DFT results

compound; space group; case; theory; remark; ω_max(Γ) [1/cm]
CuIrZr; Cmcm; 15 GPa; HSE06; without LO-TO splitting; 267
In₂K₃Br₅; I4/mmm; -; r2SCAN; without LO-TO splitting; 137
Ti2PdAg; P4/mmm; -; PBEsol; without LO-TO splitting; 236
WCs₂O₂S₂; C2/c; (001) in-plane biaxial strain of -2.25%, no out-of-plane cell relaxation; r2SCAN; without LO-TO splitting; 908
chalcopyrite zinc silicon arsenide; -; -; PBEsol; without LO-TO splitting; 390
Zn2STe; P3m1; -; Stillinger-Weber (force field); without LO-TO splitting; 439
ZnPbF6; R-3; +1% uniaxial strain along [1-100]; HSE06; without LO-TO splitting; 583
CdHgZn2Te4; P-4m2; -; r2SCAN; without LO-TO splitting; 184